Compound & Symmetry & Case & Method & Remark & Result \\
\hline
non-crystalline HfAl2O5 & - & one Ar atom, min.-energy site, 1 cell, d(center–nearest atom) = 2.11 Å in pristine glass, min. contact d(Ar···O) = 2.59 Å & rev-vdW-DF2 on r2SCAN+rVV10 geometries & not checked against measurements; a learned potential made the glass; bonds of the glass change & gas insertion energy E_ins (w.r.t. the free gas, negative for binding) 2.04 eV \\
TaN (tantalum mononitride) & P-6m2, #187 & substitutional zinc on the tantalum site (ZnTa) & PBEsol on r2SCAN geometries & not checked against measurements & defect formation energy of dissolved Zn, chemical potentials fixed by bulk Zn and bulk Ta 4.10 eV \\
MoSi2 (molybdenum disilicide) & I4/mmm, #139 & substitutional lanthanum on the molybdenum site (LaMo), rich limits from the elemental reference phases or the onset of spontaneous vacancy formation, neglecting secondary compound phases & DFT-r2SCAN & not checked against measurements; may not be converged with the cell's size & defect formation energy of dissolved La, Mo-rich chemical potentials, bulk La reference 7.30 eV; defect formation energy of dissolved La, Si-rich chemical potentials, bulk La reference 5.88 eV \\
Ta2AlC & P6_3/mmc, #194 & substitutional iron on the aluminum site (FeAl) & RPBE on r2SCAN geometries & not checked against measurements & defect formation energy of dissolved Fe, chemical potentials fixed by bulk Fe and bulk Al 0.98 eV \\
Ag atom inserted into amorphous Zr2Al2O7 & - & charge state +1, EF at midgap, averaged over the lowest-energy site of each cell & r2SCAN+rVV10 on r2SCAN geometries & not checked against measurements; a learned potential made the glass & E_sol (ref. bulk Ag) 1.55 eV; solution energy relative to a free Ag atom -1.62 eV \\
W atom inserted into amorphous Si3N4 & - & charge state +1, EF at midgap, averaged over the lowest-energy site of each cell & HSE06 on r2SCAN geometries & not checked against measurements; a learned potential made the glass; the guest binds to a flaw of the glass in some cells; the glass settled further in some cells & solution energy relative to a free W atom -4.22 eV \\
WN (tungsten mononitride) & Pm-3m, #221 & substitutional osmium on the tungsten site (OsW) & optB86b-vdW on r2SCAN geometries & not checked against measurements & defect formation energy of dissolved Os, chemical potentials fixed by bulk Os and bulk W 1.74 eV \\
W atom inserted into amorphous SiO2 & - & charge state +1, EF at midgap, averaged over the lowest-energy site of each cell & HSE06 on r2SCAN geometries & not checked against measurements; a learned potential made the glass & solution energy relative to a free W atom -2.20 eV \\
NbN & P-6m2 & Cr on Nb's site, rich limits set by the pure elements or spontaneous vacancies, ignoring other compounds & PBEsol on r2SCAN geometries & not checked against measurements & defect formation energy of dissolved Cr, Nb-rich chemical potentials, bulk Cr reference 1.87 eV; defect formation energy of dissolved Cr, N-rich chemical potentials, bulk Cr reference -0.79 eV \\
Ti2AlC & P63/mmc & La on Ti's site & RPBE on r2SCAN geometries & not checked against measurements & defect formation energy of dissolved La, chemical potentials fixed by bulk La and bulk Ti 2.81 eV \\
Au atom inserted into amorphous HfO2 & - & charge state -1, EF at midgap, averaged over the lowest-energy site of each cell & r2SCAN+rVV10 on r2SCAN geometries & not checked against measurements; a learned potential made the glass; the glass settled further in some cells & E_sol (ref. bulk Au) 2.36 eV; solution energy relative to a free Au atom -1.45 eV \\
Ta (tantalum metal) & Im-3m, #229 & substitutional antimony dopant (SbTa) & RPBE on r2SCAN geometries & not checked against measurements & dissolution energy of Sb, referenced to bulk Sb -0.14 eV \\
AuAl2 & Fm-3m & Re on Au's site, rich limits set by the pure elements or spontaneous vacancies, ignoring other compounds & PBEsol on r2SCAN geometries & not checked against measurements & defect formation energy of dissolved Re, Au-rich chemical potentials, bulk Re reference 2.23 eV; defect formation energy of dissolved Re, Al-rich chemical potentials, bulk Re reference 0.87 eV \\
TaSi2 & P6222 & S trapped at a vacancy of Ta, S next to 5 Si and 1 Ta, including the vacancy's formation, S taken from H2S with release of H2, removed Ta referred to the pure element & DFT-r2SCAN & not checked against measurements & solution energy E_sol excluding zero-point energy 4.99 eV; zero-point-corrected energy of solution ΔE_sol 4.91 eV \\
isolated Ni atom dissolved in a-SiO2 (OH:Si = 1:6) & - & charge state +2, EF at midgap, averaged over the lowest-energy site of each cell & r2SCAN+rVV10 on r2SCAN geometries & not checked against measurements; the glass is a bond-switching model & E_sol (ref. bulk Ni) 3.16 eV; solution energy relative to a free Ni atom -1.69 eV \\
PtAl2 (platinum dialuminide) & Fm-3m, #225 & substitutional iron on the aluminum site (FeAl) & RPBE on r2SCAN geometries & not checked against measurements & defect formation energy of dissolved Fe, chemical potentials fixed by bulk Fe and bulk Al 1.63 eV \\
MoC (molybdenum monocarbide) & P-6m2, #187 & substitutional zinc on the carbon site (ZnC), rich limits from the elemental reference phases or the onset of spontaneous vacancy formation, neglecting secondary compound phases & optB86b-vdW on r2SCAN geometries & not checked against measurements & defect formation energy of dissolved Zn, Mo-rich chemical potentials, bulk Zn reference 5.18 eV; defect formation energy of dissolved Zn, C-rich chemical potentials, bulk Zn reference 5.63 eV \\
Ir atom inserted into amorphous Si2N2O & - & charge state +2, EF at midgap, averaged over the lowest-energy site of each cell & DD-PBE0 on r2SCAN geometries & not checked against measurements; a learned potential made the glass; the guest binds to a flaw of the glass in some cells & solution energy relative to a free Ir atom -0.95 eV \\
isolated Mo atom dissolved in low-density a-SiO2 & - & in the 0 charge state, mean over the most stable site of each cell & DD-PBE0 on r2SCAN geometries & not checked against measurements; the glass is a bond-switching model & solution energy relative to a free Mo atom -0.34 eV \\
Al atom inserted into amorphous Hf2Si2O5N2 & - & charge state +3, EF at midgap, averaged over the lowest-energy site of each cell & DD-PBE0 on r2SCAN geometries & not checked against measurements; a learned potential made the glass & solution energy relative to a free Al atom -5.78 eV \\
Ir atom inserted into amorphous GeO2 & - & charge state -1, EF at midgap, averaged over the lowest-energy site of each cell & DFT-r2SCAN & not checked against measurements; a learned potential made the glass & E_sol (ref. bulk Ir) 3.67 eV; solution energy relative to a free Ir atom -3.43 eV \\
RhSi (rhodium silicide) & Pnma, #62 & substitutional vanadium on the silicon site, rich limits from the elemental reference phases or the onset of spontaneous vacancy formation, neglecting secondary compound phases & DFT-r2SCAN & not checked against measurements & defect formation energy of dissolved V, Rh-rich chemical potentials, bulk V reference 0.44 eV; defect formation energy of dissolved V, Si-rich chemical potentials, bulk V reference 2.13 eV \\
Ru2Al3 & I4/mmm & Co on Al's site, the lowest of the inequivalent sites & RPBE on r2SCAN geometries & not checked against measurements & defect formation energy of dissolved Co, chemical potentials fixed by bulk Co and bulk Al 1.80 eV \\
Co atom inserted into amorphous TiSi2O6 & - & charge state +2, EF at midgap, averaged over the lowest-energy site of each cell & DFT-r2SCAN & not checked against measurements; a learned potential made the glass; the glass settled further in some cells & E_sol (ref. bulk Co) 0.07 eV; solution energy relative to a free Co atom -4.55 eV \\
Au atom inserted into amorphous Al2O3 & - & charge state +3, EF at midgap, averaged over the lowest-energy site of each cell & r2SCAN+rVV10 on r2SCAN geometries & not checked against measurements; a learned potential made the glass & E_sol (ref. bulk Au) 6.51 eV; solution energy relative to a free Au atom 2.69 eV \\
TiB2 & P6/mmm & interstitial Ta & optB86b-vdW on r2SCAN geometries & not checked against measurements; may not be converged with the cell's size; it pushes an atom of Ti off its site & dissolution energy of Ta, referenced to bulk Ta 11.21 eV \\
ZrSi2 (zirconium disilicide) & Cmcm, #63 & substitutional manganese on the zirconium site (MnZr) & PBEsol on r2SCAN geometries & not checked against measurements & defect formation energy of dissolved Mn, chemical potentials fixed by bulk Mn and bulk Zr 3.00 eV \\
MoN & Pnma & interstitial C, most stable site, C taken from diamond & r2SCAN+rVV10 on rescaled r2SCAN geometries & not checked against measurements; the defect's cell may have distorted, which slightly raises its energy & solution energy E_sol excluding zero-point energy 3.38 eV \\
Mo atom inserted into amorphous Na2Si2O5 & - & charge state +1, EF at midgap, averaged over the lowest-energy site of each cell & DFT-r2SCAN & not checked against measurements; a learned potential made the glass & E_sol (ref. bulk Mo) 2.80 eV; solution energy relative to a free Mo atom -2.82 eV \\
interstitial Y atom in fluorinated silicate glass (SiOF) containing 7% F & - & charge state +3, EF at midgap, averaged over the lowest-energy site of each cell & PBEsol on r2SCAN geometries & not checked against measurements; the glass is a bond-switching model & E_sol (ref. bulk Y) 1.09 eV; solution energy relative to a free Y atom -3.53 eV \\
Co atom inserted into amorphous La2O3 & - & in the 0 charge state, mean over the most stable site of each cell & DFT-r2SCAN & not checked against measurements; a learned potential made the glass; charge or spin leaves the guest in some cells; the glass settled further in some cells & E_sol (ref. bulk Co) 1.40 eV; solution energy relative to a free Co atom -3.22 eV \\
Ti3SiC2 & P63/mmc & interstitial Cr & PBEsol on r2SCAN geometries & not checked against measurements & dissolution energy of Cr, referenced to bulk Cr 2.01 eV \\